First-principles data

Task: estimate the RPBE//r²SCAN+rVV10 result for the reaction O-H* + ZrCl4 → O-ZrCl3* + HCl (first ligand exchange) on hydroxyl-covered α-Al₂O₃(0001) surface bearing 15.3 bridging OH groups nm⁻² (surface cell area 1.37 nm²) (remark: not checked against measurements; other bonds change too).
Answer: energy of the separated products relative to the separated reactants -0.41 eV, E(adsorbed products) − E(separated reactants), before desorption -0.54 eV and product desorption energy 0.13 eV

Task: estimate the r²SCAN+rVV10 on rescaled rev-vdW-DF2 geometries result for molybdenum substituted for one silicon atom 4.2 Å beneath the silicon-terminated (011) surface of RhSi with the MnP-type structure (shortest axis b, longest axis c) (remark: the same calculation in rev-vdW-DF2 missed its lab check on pure metals; a whole plane shifted sideways, so it may depend on the slab's size).
Answer: energy to replace one silicon atom with molybdenum using the elemental solids as reservoirs 3.55 eV

Task: estimate the RPBE-D3//r²SCAN+rVV10 result for WF₆ on the clean bixbyite In₂O₃(111) surface (adsorbed as the whole molecule, 0.56 per square nanometre) (remark: not checked against measurements; at best metastable, as a reacted form is lower in r2SCAN+rVV10).
Answer: E_slab+ads − E_slab − E_ads,free -0.97 eV

Q: What does ωB97M-V without VV10//ωB97X-D3(BJ) give for gaseous Sn(OMe)3 (name: trimethoxotin) (remark: not checked against measurements)?
A: The mean electronic polarisability at zero frequency is 14.4 Å3.

Task: estimate the RPBE on rescaled PBEsol geometries result for the (132) facet of nickel disilicide (fluorite structure, unreconstructed, vicinal to (111), terraces terminated by a complete Si-Ni-Si trilayer, second most stable edge termination in PBEsol at mid-range chemical potentials, lowest-coordinated atom 5-fold Si, Si excess of 1 per period relative to bulk plus terraces) (remark: not checked against measurements).
Answer: surface formation energy (chemical potentials midway between the pure elements' limits) 1.1 J m-2

Q: What does r²SCAN+rVV10//rev-vdW-DF2 give for the reaction CH3CH2I* → C2H5* + I* on Ru(0001) (remark: not checked against measurements)?
A: The surface reaction energy ΔE, each adsorbate in its own cell is -1.84 eV.

Task: estimate the DD-r²SCAN result for the Zn_{Ga}-Li_{Zn} complex in IGZO (P2/m) (cation-ordered supercell, global-minimum configuration found per charge state) (remark: not checked against measurements).
Answer: relaxation volume in charge state +1 with the Fermi level at the valence band maximum 6.7 Å3 and relaxation volume of the defect with charge +1, electron chemical potential at the CBM 10.4 Å3

Task: estimate the a mean-field microkinetic model on RPBE//rev-vdW-DF2 (worse than guessing on published processes) result for thermal ALD, film: Al₃Sc, starting surface: Al₃Sc(111), mixed Al/Sc termination, pulse sequence: ScI₃, Al(CH₃)₃, H₂ (doses: 10 Pa for 2 s then 100 Pa for 10 s then 100 Pa for 10 s, with 5 s purges) (remark: this model missed its lab check; saturation is unsure, as dense layers rebuild the surface; self-limited growth, with solid C favoured).
Answer: net Al gain per ALD cycle at a substrate temperature of 400 °C 0.91 atoms/nm² and net Sc gain per ALD cycle at a substrate temperature of 400 °C 0.33 atoms/nm²

Q: What does PBE0-D3(BJ)/SMD//B3LYP-D4 with 12 explicit outer waters give for the aqueous half-reaction [Te(OH)6] + 2 H⁺ + 2 e⁻ ⇌ [TeO(OH)2(H2O)2] + H2O (remark: the method's mean absolute error on like measurements is 0.19 V)?
A: The E° vs SHE is 0.98 V.

Q: What does r²SCAN+rVV10 give for the (11-20) 180° domain wall in wurtzite GaN (inversion domain boundary of armchair type, +5% equibiaxial strain ⊥ c) (remark: not checked against measurements; small changes of the gap are unreliable)?
A: The calculated Eg (of a single domain, on the supercell's k-mesh) is 1.7 eV, the calculated Eg (with the walls, on the supercell's k-mesh) is 1.7 eV, the upward shift of the valence band top from its single-domain position is 0.03 eV and the conduction band minimum relative to that of a single domain is 0.00 eV.

Task: estimate the rev-vdW-DF2 result for SiH(CH3)3 adsorbed on Ir(111) precovered with 11.6 F per nm² (1.03 nm² cell) (remark: this method missed its lab check on clean surfaces; an adsorbed state may be short-lived).
Answer: chemisorption or physisorption energy (negative if bound) -2.27 eV

Task: estimate the HSE06 on r²SCAN+rVV10 geometries result for a Pca2_1 ZrO₂ (101) slab in vacuum (4 cation layers) (P ∥ c, 1×2 cell, 1 O²⁻ moved (P− face → P+ face) per 74 Å²) (remark: not checked against measurements).
Answer: energy of the parent bulk crystal relative to the bulk monoclinic (P21/c) phase 62.7 meV per cation

Task: estimate the r²SCAN result for the W_{Mo} defect in molybdenum disilicide (I4/mmm) (remark: not checked against measurements).
Answer: formation energy relative to the most stable W site in the extreme Mo-rich limit, where a native defect has zero formation energy 0.31 eV, formation energy relative to the most stable W site in the extreme Si-rich limit, where a native defect has zero formation energy 0.00 eV and formation energy relative to the most stable W site, at the midpoint of the chemical potential range 0.00 eV

Task: estimate the transition-state theory on rev-vdW-DF2//r²SCAN+rVV10 result for pentanenitrile adsorbed on OH-terminated amorphous HfO₂ (6.7 OH nm⁻²) (1.19 nm² surface unit cell) (remark: not checked against measurements; one patch of a glass that a learned potential made).
Answer: Arrhenius Ea for molecular desorption at 250 °C 0.86 eV, log10 of the molecular desorption rate constant in s⁻¹ at 150 °C 7.6, log10 of the molecular desorption rate constant in s⁻¹ at 250 °C 9.5, log10 of the molecular desorption rate constant in s⁻¹ at 350 °C 10.8 and log10 of the molecular desorption rate constant in s⁻¹ at 450 °C 11.8

Q: What does HSE06 + Boltzmann transport with a constant relaxation time give for AlB2-type vanadium diboride (P6/mmm) (r²SCAN geometry) (remark: the same calculation in r2SCAN missed its lab check on Hall coefficients for a constant mean free path)?
A: The ordinary Hall effect (OHE) coefficient in a weak a-axis magnetic field at 295 K (negative for electrons) is -1.08 ×10⁻¹⁰ m³/C, the initial slope dρ_H/dB of the ordinary Hall resistivity at 295 K for B ∥ c (negative if electron-like) is -1.14 ×10⁻¹⁰ m³/C and the orientationally averaged weak-field ordinary Hall coefficient at 295 K is -1.10 ×10⁻¹⁰ m³/C.

Q: What does r²SCAN+rVV10 give for the reaction SiCl2(g) → SiCl2* (addition to dangling bonds; one Si atom bonds to the bare site) at a bare Si atom on otherwise H-passivated 4H-SiC(11-20) (H on an adjacent C, 1.07 nm² surface cell)?
A: The zero-point vibrational energy (ZPVE) correction to the reaction energy of the product relative to the separated reactants is 0.05 eV.

Task: estimate the RPBE + a Boltzmann size-effect model result for B19 WIr (Pmma) (single-crystalline, specularity parameter p = 0, average over crystal orientations) (remark: not checked against measurements; its bulk resistivity comes from a calculation that missed its lab check).
Answer: line resistivity at 295 K (5 nm CD, aspect ratio 1) 28.4 uOhm cm, line resistivity at 295 K (10 nm CD, aspect ratio 1) 20.0 uOhm cm, line resistivity at 295 K (20 nm CD, aspect ratio 1) 15.8 uOhm cm and line resistivity at 295 K (50 nm CD, aspect ratio 1) 13.4 uOhm cm

Q: What does PBE0-D3(BJ)//ωB97X-D3(BJ) give for Cl⁻ formation from gaseous CFCl by electron-induced ion-pair dissociation, leaving CF⁺ (remark: not checked against measurements)?
A: The thermochemical reaction threshold ΔE(0 K) is 9.33 eV.

Q: What does HSE06 give for O_i near the a-HfO₂/a-SiO₂ interface (host: amorphous SiO₂, depth from interface 2: 0.7 Å, coordination at charge 0: 1 Hf + 1 Si, at charge -2: 2 Hf + 1 Si) (remark: one site in one model; the defect moves or rebonds away from this site; its depth differs with its charge; this method missed its lab check; includes rebonding)?
A: The offset ΔQ of the potential energy minima in the configuration coordinate diagram, 0/-2 is 21.4 amu^½ Å.

Q: What does DD-r²SCAN give for the Wᵢ defect in zincblende SiGe (ordered compound, not a random alloy, M_tot(q = +1) = 1 μB, M_tot(q = 0) = 0 μB) (remark: such values missed their lab check)?
A: The photon energy of vertical emission on electron capture at charge +1, if radiative is 0.74 eV, the E_abs for electron photoemission to the conduction band from q = 0 (vertical) is 0.92 eV, the vertical emission energy for radiative hole capture at charge state 0 is 0.18 eV and the vertical excitation energy from the VBM to the defect level, initial charge state +1 is 0.36 eV.

Q: What does PBE0-D3(BJ)//ωB97X-D3(BJ) give for the gas-phase EI fragmentation pathway In(OH)₃ + e⁻ → [In(OH)₂]⁺ + OH + 2e⁻ (remark: not checked against measurements)?
A: The thermochemical reaction threshold ΔE(0 K) is 11.06 eV.

Q: What does ωB97M(2) with measured sublimation enthalpies give for the reaction Mo((CH3)3CN)2(N(CH3)2)2(g) + 6 (CH3)3CNH2(g) → Mo(s) + 12 CH3CH2CH3(g) + 5 N2(g) (remark: the same calculation in ωB97M-V missed its lab check)?
A: The enthalpy change of the reaction at 298 K is -4.52 eV.

Task: estimate the RPA+rSE@PBEsol//r²SCAN+rVV10 result for AlCl₃ adsorbed on the clean La₂O₃(0001) surface of the hexagonal phase (adsorbed as the whole molecule, 0.83 per square nanometre) (remark: not checked against measurements; counts from the monomer, though the vapour can be largely dimers).
Answer: E_slab+ads − E_slab − E_ads,free -3.34 eV

Task: estimate the r²SCAN ΔSCF on r²SCAN+rVV10 geometries result for an O atom (in CO; bonded to C) of reacted CO (turned into C2H3O (with CH3 from the slab, on Si)) on α-cristobalite SiO2(101) with 4.9 Si-CH3 per nm² (coverage 0.61 per nm²) (remark: not checked against measurements; other products may be lower).
Answer: O 1s binding energy minus that of O bonded to C in gaseous CO -5.83 eV, initial-state part of BE(O 1s) − BE(1s of C-bonded O in CO gas) -3.04 eV and O 1s BE shift due to final-state effects, referenced to O bound to C in CO vapor -2.79 eV

Q: What does HSE06 ΔSCF on r²SCAN+rVV10 geometries give for a Ge atom (bonded to 4 I) of gaseous germanium tetraiodide (GeI4) (gas phase, single molecule) (remark: a 3p hole stands in for the 3d one)?
A: The Ge 3d5/2 XPS binding energy on the vacuum scale with single-line experimental calibration is 38.14 eV and the XPS chemical shift of Ge 3d5/2 vs. Ge bonded to 4 H in GeH₄(g) is 1.29 eV.

Q: What does rev-vdW-DF2 give for the reaction chain-C6* → CCCC* + C2* on Si-terminated TaSi2(10-12) (chain-C6: a chain of bare carbon atoms) (remark: not checked against measurements)?
A: The surface reaction energy ΔE, each adsorbate in its own cell is 0.09 eV.

Q: What does ωB97M-V//ωB97X-D3(BJ) give for the gas-phase dissociation GeMe2F2⁺ → GeMeF2⁺ + CH3 (remark: not checked against measurements)?
A: The dissociation energy D_0 is 1.21 eV.

Task: estimate the HSE06 + Boltzmann transport with a constant mean free path result for In (I4/mmm) (r2SCAN structure) (remark: not checked against measurements).
Answer: orbital contribution to the transverse MR ratio (3-axis avg., B·λ = 100 T·nm) 0.80 %, orbital contribution to the transverse MR ratio (3-axis avg., B·λ = 1000 T·nm) 18 %, orbital Δρ/ρ (B ∥ I, three-axis average, Bℓ = 100 T nm) 0.33 % and orbital Δρ/ρ (B ∥ I, three-axis average, Bℓ = 1000 T nm) 6.9 %

Q: What does scalar-relativistic LDA give for a pair of neutral Zn and Br atoms in vacuum (b = 0 trajectory on the lowest electronic state found, as a function of relative translational energy) (remark: not checked against measurements)?
A: The apsis of the collision at 1000 eV is 0.587 angstrom and the apsis of the collision at 3000 eV is 0.4087 angstrom.

Task: estimate the RPBE result for gallium impurity diffusion along the Σ7 [-111](321) STGB of FCC gold (remark: the same calculation in r2SCAN missed its lab check).
Answer: segregation energy referenced to the solute's lowest-energy site in bulk Au (negative values favor segregation) -0.43 eV

Task: estimate the r²SCAN result for a Zn atom (bonded to 4 O; 3.86 Å from the defect) at an O vacancy holding one H (charge +1; as H on metal; the missing O was bonded to 1 Ga and 2 Zn; nearest metals Ga at 1.9 Å, Zn at 2.0 Å, Zn at 2.8 Å, Zn at 3.0 Å and Zn at 3.3 Å) in amorphous In-Ga-Zn oxide (In:Ga:Zn = 2:1:1) (remark: not checked against measurements; a learned potential made the glass; without the cell's charged background, about 0.2 eV higher per unit of positive charge; with the core hole its sign may differ).
Answer: Zn 1s XPS binding energy shift (initial-state approximation) referenced to the mean of all Zn sites in the defect-free film 0.06 eV and initial-state Zn 1s core-level binding energy shift relative to the same atom in the defect-free structure -0.10 eV

Task: estimate the r²SCAN+rVV10//rev-vdW-DF2 result for Ta(NH3)Cl3 adsorbed on N-terminated ε-TaN(10-11) (remark: the same calculation in rev-vdW-DF2 missed its lab check).
Answer: E_form using solid Ta and HCl, NH₃ and H₂ gases as references -7.35 eV